Simulation summary

product surface of O-H* + MoOF4 → O-MoOF3* + HF on methylated amorphous SiO2 (a model for SiOCH with 2.8 Si-CH3 and 1.4 OH per square nanometer), H2 adsorbed, 1.45 nm² surface unit cell, gas-phase pressure of 10 Pa / transition-state theory on r2SCAN+rVV10 (remark: not checked against measurements; one patch of a glass that a learned potential made; the reference surface relaxed to a lower form; the slab may have a lower form) / lg θeq for molecular adsorption at 250 °C, with no reactions considered: -8.5